Calculated properties

monoclinic hafnium(IV) oxide [P21/c], Mn incorporated on the Hf sublattice, charge 0, spin 3/2, about C1 symmetry, nucleus: O with 1 Mn at 1.86 Å and 2 Hf at 2.08 to 2.09 Å, 1.86 Å from the atom with the most spin by DD-PBE0 on HSE06 geometries → Fermi contact hyperfine coupling a_iso of ¹⁷O 0.67 MHz, ¹⁷O axial hyperfine parameter b with A∥ = a + 2b 6.00 MHz, e²qQ/h for ¹⁷O -5.46 MHz, atomic spin population (Voronoi partitioning) -0.042 electrons
alpha-quartz SiO2 [P3221], Tc on Si's site, charge +2, spin 1/2, about C2 symmetry, nucleus: O with 1 Si at 1.74 Å and 1 Tc at 1.74 Å, 1.74 Å from the atom with the most spin, mean of 2 alike by HSE06 hybrid DFT → Fermi contact hyperfine coupling a_iso of ¹⁷O -8.50 MHz, ¹⁷O axial hyperfine parameter b with A∥ = a + 2b -20.2 MHz, e²qQ/h for ¹⁷O -4.69 MHz, quadrupole asymmetry parameter 0.60, atomic spin population (Voronoi partitioning) 0.098 electrons, s-projected spin magnetization within the atom's PAW sphere 0.002 electrons
corundum (aluminum(III) oxide), Cl–H complex (Cl_O–H_i), charge +1, spin 1/2, about C1 symmetry, nucleus: O with 4 Al at 1.84 to 1.98 Å and 1 H at 2.01 Å, 2.01 Å from the atom with the most spin by r2SCAN on HSE06 geometries (remark: this charge is never the stable one; in a test radical the isotropic part was over 25% off the all-electron value) → Fermi contact hyperfine coupling a_iso of ¹⁷O -37.8 MHz, ¹⁷O axial hyperfine parameter b with A∥ = a + 2b -9.47 MHz
indium gallium zinc oxide [P2/m], Zn–H complex (Zn_Ga–H_i), Ga and Zn ordered in rows, charge +1, spin 1/2, about C1 symmetry, nucleus: O with 1 Zn at 1.97 Å and 3 In at 2.17 to 2.19 Å, 2.88 Å from the atom with the most spin by HSE06 hybrid DFT → Fermi contact hyperfine coupling a_iso of ¹⁷O -5.32 MHz, ¹⁷O axial hyperfine parameter b with A∥ = a + 2b -8.90 MHz, e²qQ/h for ¹⁷O -0.78 MHz, quadrupole asymmetry parameter 0.41, atomic spin population (Voronoi partitioning) 0.049 electrons, s-projected spin magnetization within the atom's PAW sphere 0.001 electrons